Q: What does r2SCAN meta-GGA give for a-H0.37C0.28Si0.2N0.15 (ρ = 2.577 g/cm³) (remark: a learned potential made the glass)?
A: The static k value is 6.97.

Q: What does r2SCAN meta-GGA give for a-Ga2O3-GeO2-WO3 (33.3 mol% Ga2O3 and 26.7 mol% WO3, balance GeO2) (remark: a learned potential made the glass)?
A: The static k value is 9.99.

Q: What does r²SCAN+rVV10 give for a-SnO2-SiO2-WO3 (29 mol% SiO2 and 20 mol% WO3, balance SnO2) (remark: a learned potential made the glass)?
A: The mass density (ρ) is 5.162 g/cm³, the elastic modulus (E) is 75.9 GPa, the ⟨CN_cation⟩ is 5.05, the avg. bond length is 1.912 angstrom and the formation energy relative to the pure elements is -2.13 eV per atom.

Task: estimate the r²SCAN with HSE06's shift result for a-H0.35Si0.35C0.3 (ρ = 2.378 g/cm³) (remark: a learned potential made the glass; this method failed a lab check: refractive index).
Answer: index of refraction at 633 nm 2.455

Task: estimate the r2SCAN meta-GGA result for amorphous As50Sb10Te40 (remark: a learned potential made the glass).
Answer: static k value 26.4

Task: estimate the r2SCAN meta-GGA result for a-B0.45N0.35H0.2 (ρ = 2.505 g/cm³) (remark: a learned potential made the glass).
Answer: static k value 8.58

Task: estimate the r²SCAN with HSE06's shift result for a-Si0.84B0.16OxNy (N/(N+O) = 0.76) (remark: a learned potential made the glass).
Answer: theoretical Tauc gap 4.62 eV and index of refraction at 633 nm 1.891

Q: What does HSE06 hybrid DFT give for a-Ge18S67.2Te14.8 (remark: a learned potential made the glass)?
A: The theoretical electronic gap not counting tail states is 2.46 eV.

Q: What does r2SCAN meta-GGA give for a-Si0.4B0.36Al0.24OxNy (N/(N+O) = 0.3) (remark: a learned potential made the glass)?
A: The static k value is 5.78.

Task: estimate the r²SCAN+rVV10 result for a-La2O3-Nb2O5 (49 mol% Nb2O5, balance La2O3) (remark: a learned potential made the glass).
Answer: mass density (ρ) 5.559 g/cm³, elastic modulus (E) 75.4 GPa, ⟨CN_cation⟩ 6.59, avg. bond length 2.279 angstrom and formation energy relative to the pure elements -3.37 eV per atom

Task: estimate the r²SCAN+rVV10 result for amorphous Si64Y28Al8 oxide (remark: a learned potential made the glass).
Answer: mass density (ρ) 3.183 g/cm³, elastic modulus (E) 83.4 GPa, ⟨CN_cation⟩ 4.66, avg. bond length 1.896 angstrom and formation energy relative to the pure elements -3.22 eV per atom

Task: estimate the r²SCAN with HSE06's shift result for amorphous Si45Mg29Al17B9 oxynitride with 25% N (remark: a learned potential made the glass).
Answer: theoretical Tauc gap 5.41 eV and index of refraction at 633 nm 1.697

Task: estimate the r²SCAN with HSE06's shift result for a-Ga28Ge27Se45 (remark: a learned potential made the glass).
Answer: index of refraction at 1550 nm 3.357

Q: What does r²SCAN+D3 give for a-As27Ge18Si10Te45 (remark: a learned potential made the glass)?
A: The theoretical electronic gap not counting tail states is 1.03 eV.

Task: estimate the r²SCAN with HSE06's shift result for amorphous As50Sb11Sn9Te30 (remark: a learned potential made the glass).
Answer: index of refraction at 1550 nm 5.008

Q: What does r2SCAN meta-GGA give for amorphous Zn54In46 oxide (remark: a learned potential made the glass)?
A: The static k value is 14.1.

Q: What does r2SCAN meta-GGA give for amorphous Hf79Lu21 oxynitride with 50% N (remark: a learned potential made the glass)?
A: The static k value is 22.6.

Q: What does r2SCAN meta-GGA give for amorphous Zr83La17 oxynitride with 5% N (remark: a learned potential made the glass)?
A: The static k value is 25.5.

Q: What does r²SCAN with HSE06's shift give for a-Zn0.77Ge0.23O1.23 (remark: a learned potential made the glass)?
A: The index of refraction at 633 nm is 1.955.

Q: What does r²SCAN+rVV10 give for a-SiO2-Al2O3-Y2O3 (22.7 mol% Al2O3 and 10.7 mol% Y2O3, balance SiO2) (remark: a learned potential made the glass)?
A: The mass density (ρ) is 2.997 g/cm³, the elastic modulus (E) is 90.8 GPa, the ⟨CN_cation⟩ is 4.54, the avg. bond length is 1.843 angstrom and the formation energy relative to the pure elements is -3.17 eV per atom.

Task: estimate the r²SCAN+rVV10 result for a-Ta2O5-TiO2-Bi2O3 (36.2 mol% Ta2O5 and 8.7 mol% Bi2O3, balance TiO2) (remark: a learned potential made the glass).
Answer: mass density (ρ) 6.573 g/cm³, elastic modulus (E) 91.1 GPa, ⟨CN_cation⟩ 5.62, avg. bond length 1.994 angstrom and formation energy relative to the pure elements -2.97 eV per atom

Task: estimate the r²SCAN with HSE06's shift result for a-GeO2-TiO2-Nb2O5-HfO2 (29.8 mol% TiO2, 13.3 mol% HfO2 and 10.5 mol% Nb2O5, balance GeO2) (remark: a learned potential made the glass).
Answer: theoretical Tauc gap 4.57 eV and index of refraction at 633 nm 1.981

Task: estimate the r2SCAN meta-GGA result for Mg23Zn12Zr65 metallic glass (remark: a learned potential made the glass).
Answer: mass density (ρ) 5.545 g/cm³, mean coordination number ⟨r⟩ 12.2, avg. bond length 3.128 angstrom and formation energy relative to the pure elements 0.0685 eV per atom

Q: What does r2SCAN meta-GGA give for Ca36Mg45Zr19 metallic glass (remark: a learned potential made the glass)?
A: The mass density (ρ) is 2.379 g/cm³, the mean coordination number ⟨r⟩ is 12.3, the avg. bond length is 3.469 angstrom and the formation energy relative to the pure elements is 0.0846 eV per atom.